Calculated properties

compound, symmetry, method, average electron effective mass [m0]
BeMgHgSe3, Cm, TM, 0.17